Calculated properties

We ran PET-OMat-S (machine-learned potential) on Al4As2PSb (Pmm2, No. 25) and found that its min. optical phonon freq. at Γ (imag. as negative) is 69.15 cm⁻¹.

We ran SevenNet-l3i5 (machine-learned potential) on LaPO4 (Cmcm) and found that its min. optical phonon freq. at Γ (imag. as negative) is -592.4 cm⁻¹.

When Cd4MnS5 (P3m1, No. 156) is calculated with SevenNet-l3i5 (machine-learned potential), the min. optical phonon freq. at Γ (imag. as negative) is 15.79 cm⁻¹.

We ran non-SCC DFTB (tight binding) on alpha-quartz O2Si (-1% biaxial strain in the (0001) plane) and found that its min. optical phonon freq. at Γ (imag. as negative) is 116.0 cm⁻¹.

When Ce2O8SiSn (I-4m2, No. 119) (+2% biaxial strain in the (110) plane, other dimensions held) is calculated with SevenNet-0 (machine-learned potential), the min. optical phonon freq. at Γ (imag. as negative) is 51.35 cm⁻¹.

We ran PBE+D3(BJ) on a nanosheet of Bi2Te3 and found that its min. optical phonon freq. at Γ (imag. as negative) is 40.44 cm⁻¹.

When Ge4Si3Ta (P-43m, No. 215) is calculated with GFN1-xTB (tight binding), the min. optical phonon freq. at Γ (imag. as negative) is 42.79 cm⁻¹.

We ran EAM (force field) on Fe6Co5Ni (Pmmm) and found that its min. optical phonon freq. at Γ (imag. as negative) is 101.1 cm⁻¹.

When CaO (+2% biaxial strain in the (001) plane) is calculated with r2SCAN+D3(BJ)-ATM, the min. optical phonon freq. at Γ (imag. as negative) is 242.0 cm⁻¹ and the mean electronic dielectric constant ε∞ is 3.512. When unstrained CaO (Fm-3m) is measured, the electronic permittivity is 3.28 (square of refractive index, labelled sodium D line).

We ran SevenNet-l3i5 (machine-learned potential) on AlO6ScY2 (R3, No. 146) and found that its min. optical phonon freq. at Γ (imag. as negative) is 159.6 cm⁻¹.

When As2Cd (I4122, No. 98) is calculated with GGA-PBEsol, the min. optical phonon freq. at Γ (imag. as negative) is 47.61 cm⁻¹.

When O2SeSr3 (P-3m1, No. 164) is calculated with MACE-MPA-0+D3(BJ) (machine-learned potential), the min. optical phonon freq. at Γ (imag. as negative) is 74.55 cm⁻¹.

When Al2CuPt (P4mm, No. 99) is calculated with PET-OMat-S (machine-learned potential), the min. optical phonon freq. at Γ (imag. as negative) is 85.11 cm⁻¹.

When BiPtY (F-43m, No. 216) is calculated with CHGNet 0.3.0+D3(BJ) (machine-learned potential), the min. optical phonon freq. at Γ (imag. as negative) is 73.58 cm⁻¹.

We ran MACE-MPA-0 (machine-learned potential) on BiCo4In (P-6m2, No. 187) and found that its min. optical phonon freq. at Γ (imag. as negative) is -60.69 cm⁻¹.

When chalcopyrite BeGeP2 is calculated with GGA-PBEsol, the min. optical phonon freq. at Γ (imag. as negative) is 131.1 cm⁻¹.